DFT results

formula & space group & case & method & remark & result \\
\hline
monoclinic Ga6PAs4Sb & Pm & - & LDA (VWN) & - & calculated gap between the highest occupied and lowest unoccupied levels 0.081 eV \\
tetragonal Ba2Ag3Al4Sn & P-4m2 & neutral Ag antisite on the Al site (site 2 of 3), 30-atom simulation cell & r²SCAN & - & average outward relaxation of the first-neighbor shell around the defect 0.097 Å; largest displacement magnitude among host-lattice atoms 0.202 Å \\
monoclinic Pt2NiAgCu8 & P2/m & - & r²SCAN & - & cell length a 5.202 Å; unit-cell parameter b 3.697 Å; c-axis length 8.169 Å \\
MoGeSi & P4/nmm & (100) surface, 8.5 Å film & HSE06 & - & electron work function 4.80 eV \\
NbV5Ni2 & P-4m2 & - & HSE06 & - & density of states within about 0.4 eV of the Fermi energy 0.812 states/eV per atom; alloy formation enthalpy from the Pm-3n parent compounds V3Ni and Nb3Ni 34.57 meV/atom \\
ThSb & Pm-3m & (110) surface, 13.5 Å film & r²SCAN & - & density of states within about 0.2 eV of the Fermi energy 0.945 states/eV per atom \\
hexagonal NbAu2 & P6/mmm & Zn on the Au site, 1 out of 18 & r²SCAN & - & density of states within about 0.4 eV of the Fermi energy 0.420 states/eV per atom \\
cubic NaAg3TiSe4 & P-43m & Cl on the Se site, 1 out of 16 & PBEsol & - & total magnetization of the cell 0.926 μB; highest spin magnetic moment among all atomic sites 0.595 μB \\
Ga2Al3As3Sb2 & Imm2 & (100) surface, 4.1 Å film & MS-B86bl & doubtful: it includes the strain energy of another functional's geometry & γ_surf 0.48 J/m² \\
NbIrCu4 & F-43m & neutral Cu-on-Ir antisite, 24-atom cell & optB86b-vdW & - & density of states within about 0.4 eV of the Fermi energy 0.436 states/eV per atom \\
NaZr3O6 & Cm & - & SevenNet-0 (machine-learned potential) & - & volume per atom 13.4 A^3/atom \\
monoclinic HfZr3Pd4Ge4 & Cm & - & PET-OMAD-S (machine-learned potential) & - & volume per atom 17.2 A^3/atom \\
orthorhombic SrSn2Te3 & Immm & - & BLYP & - & hole effective mass (harmonic mean over directions) 0.152 mₑ \\
hexagonal TaFeB4(11-20) surface & P6/mmm & 7.7 Å thick layer & r²SCAN & - & average nearest-neighbor distance 1.920 Å; film thickness measured between the outermost atomic centers 6.162 Å; shortest interatomic distance d_min 1.717 Å \\
rhombohedral Y4Zn3Sn(10-10) surface & R-3m & 7.3 Å thick layer & HSEsol & doubtful: it includes the strain energy of another functional's geometry & γ_surf 1.30 J/m² \\
hexagonal Ti6InSb2(10-10) surface & P-62m & 12.5 Å thick layer & PBEsol & - & electron work function 4.03 eV \\
monoclinic CrTe2I & C2/m & sheet, number of layers: 1 & r²SCAN+D3(BJ) & - & calculated band gap 1.07 eV \\
cubic Ti3In & Pm-3n & neutral Ti vacancy, 32-atom simulation cell & r²SCAN & - & density of states within about 0.4 eV of the Fermi energy 1.293 states/eV per atom \\
tetragonal La2Ir3CuP4 & P-4m2 & neutral Cu antisite on the La site, 30-atom simulation cell & HSE06 & - & density of states within about 0.4 eV of the Fermi energy 0.299 states/eV per atom \\
hexagonal MgGdAg(10-10) surface & P-62m & 13.2 Å thick layer & r²SCAN & not the ground state & density of states within about 0.2 eV of the Fermi energy 0.743 states/eV per atom; spin polarization near the Fermi level 29.71 % \\
orthorhombic HfAl3 & Fmmm & - & BEEF-vdW & - & density of states within about 0.4 eV of the Fermi energy 0.354 states/eV per atom \\
YCuSi & P63/mmc & (11-20) surface, 10.2 Å film & LDA & - & electron work function 4.17 eV \\
YbPtSb & F-43m & (110) surface, 9.2 Å film & r²SCAN & doubtful & density of states within about 0.2 eV of the Fermi energy 4.772 states/eV per atom \\
hexagonal Bi(10-11) surface & P63/mmc & 7.7 Å thick layer & r²SCAN & - & average nearest-neighbor distance 2.983 Å; film thickness measured between the outermost atomic centers 5.979 Å; shortest interatomic distance d_min 2.947 Å \\